a-MgSiO3, one H2 molecule, at one cell's bottleneck, in a ring of 2 Mg, 2 Si and 4 O atoms, centred 1.8 Å from the nearest atom of the undisturbed glass, closest contact H to Mg 1.86 Å, at the transition state by r2SCAN+rVV10 (remark: a learned potential made the glass; a lower path may be missing) -> Bader charge of the molecule -0.03 e, bond length in the molecule 0.739 Å, largest displacement of an atom of the glass 0.29 Å, strain energy of the glass 0.32 eV
gaseous MoI5, name: molybdenum pentaiodide by ωB97M-V//ωB97X-D3(BJ) -> I 5p share of the orbital emptied by vertical ionization 100 %, root-mean-square radius of the orbital emptied by vertical ionization 2.9 Å
bare CoSi2(111), ending in a Si-Co-Si trilayer, N atom (bonded to 2 H and C, and to Si of the surface) of intact adsorbed tBuNH2, coverage 0.91 per nm² by RPBE ΔSCF on r2SCAN+rVV10 geometries (remark: its lab check passed, but had no case like this) -> core-level N 1s binding energy (from the Fermi level, calibrated to one measured line) 400.26 eV
monoclinic hafnium oxide (P2_1/c, #14), rhodium interstitial (Rh_i), total magnetization (μB): 1 for q = 0, 0 for q = -1 by HISS (remark: one charge is never the lowest (negative U); a lower electronic state was found; the host also self-traps holes; such values missed their lab check) -> vertical emission energy if radiative (hole capture at charge -1) 3.63 eV
amorphous hydrogenated silicon with 10 at.% hydrogen content (simulated as H12Si108), one HCl molecule by transition-state theory on rev-vdW-DF2 on r2SCAN+rVV10 geometries (remark: not checked against measurements; a learned potential made the glass; for the intact gas, which may also react with the glass; may be too low, as a cell with no path isn't counted; uncertain by an order of magnitude or more; a real film may be far more permeable) -> log10 of the permeability in mol/(m s Pa) (dilute gas, 25 °C, median over 2 cells) -53.9, log10 of the permeability in mol/(m s Pa) (dilute gas, 200 °C, median over 2 cells) -39.7, log10 of the permeability in mol/(m s Pa) (dilute gas, 400 °C, median over 2 cells) -32.5
neutral aqueous hydrolysis of GeH(OH)2–SiH3 (a cluster mimicking SiGe) at the Ge–Si bond, direct mechanism in pure water, no adduct, 3 extra explicit H2O by ωB97M-V/SMD//B3LYP-D4 (remark: this method missed its lab check) -> electronic energy of the reactant complex relative to the separated reactants -37.1 kJ/mol, electronic energy of the first transition state relative to the separated reactants (Ge-O forms, Ge-Si breaks and H transfer) 116.3 kJ/mol, electronic energy of the intermediate relative to the separated reactants (with the bond broken and a new group on the center) 111.8 kJ/mol, electronic energy of the second transition state relative to the separated reactants (2 H transfers) 119.7 kJ/mol, electronic energy of the product complex relative to the separated reactants -53.7 kJ/mol
overall reaction W(CH3)6 (g) → W (s) + 6 CH3 (g) by RPBE//rev-vdW-DF2 (remark: this method missed its lab check, putting depositions too far uphill) -> electronic reaction energy 6.42 eV, reaction free energy with each gas at 1 bar (200 °C) 2.11 eV, reaction free energy with each gas at 1 bar (300 °C) 1.33 eV, reaction free energy with each gas at 1 bar (400 °C) 0.56 eV
reaction tmeda* → CH3N(CH3)CH2CHN(CH3)CH3* + H* on Al/Co-terminated CoAl(110), tmeda: tetramethylethylenediamine by RPBE//rev-vdW-DF2 (remark: not checked against measurements) -> reaction energy (each species adsorbed separately) -0.23 eV
β-Si3N4(0001) with 6.0 OH and 6.0 NH per nm², reaction O-[C4H12NSi]* + HfCl4 → O-HfCl3* + [C4H12NSi]Cl at a full inhibitor layer of bis(dimethylamino)dimethylsilane (bound by SiMe2(NMe2)2 + H* → SiC4H12N* + C2H7N; 2.0 per nm²), less one molecule per cell,, 1.50 nm² cell, gas at 10 Pa by transition-state theory on rev-vdW-DF2//r2SCAN+rVV10 (remark: not checked against measurements; the slab has a lower form; with estimated vibrations) -> log10 of the net rate per site in s⁻¹, ignoring competing reactions (150 °C) -29.8, log10 of the net rate per site in s⁻¹, ignoring competing reactions (250 °C) -22.1, log10 of the net rate per site in s⁻¹, ignoring competing reactions (350 °C) -18.5
reaction ZrOI(g) + e⁻ → ZrO⁺(g) + I⁻(g) + e⁻ by PBE0-D3(BJ)//ωB97X-D3(BJ) (remark: not checked against measurements) -> thermochemical threshold energy at 0 K 7.24 eV
amorphous InGaZnO4 (cooled at 270 K/ps), O atom (bonded to 2 In and 2 Zn; 3.74 Å from the defect) at interstitial H (charge -1; as a hydroxyl; nearest metals Ga at 2.5 Å, Zn at 2.6 Å, Zn at 2.7 Å, In at 2.7 Å and Zn at 2.8 Å) by r²SCAN (remark: such values missed their lab check; a learned potential made the glass; it may ionize in a larger cell; metals trap two of the electrons, and in HSE06 such forms are almost never as stable as charge +1; includes a lasting rearrangement of the glass) -> quadrupole coupling C_Q of ¹⁷O 2.77 MHz, field-gradient asymmetry η 0.57
the gas-phase dissociative ionization e⁻ + Ta(NtBu)(OH)2 → Ta(OH)2 + NtBu⁺ (rearranged) + 2 e⁻ by r2SCAN-D4//ωB97X-D3(BJ) (remark: not checked against measurements; a ground state's spin is unsure) -> thermochemical threshold energy at 0 K 11.63 eV